Pt2SSe2Te [Pm], point defect As_Se (site 1 of 2), 1-in-8 replacement | LDA | density of states within about 0.4 eV of the Fermi energy: 0.298 states/eV per atom
Fe3InC [Pm-3m] | SCAN | density of states within about 0.4 eV of the Fermi energy: 0.749 states/eV per atom | spin polarisation in the vicinity of the Fermi level: -52.27 % | highest spin moment of any atom: 2.114 Bohr magnetons
Rh3Pb2Se2 [R-3m] | LAK | density of states within about 0.4 eV of the Fermi energy: 0.435 states/eV per atom
Zr4CdAlC2 [P-6m2], biaxially strained by -0.75% in the (0001) plane | vdW-DF-cx | density of states within about 0.4 eV of the Fermi energy: 0.549 states/eV per atom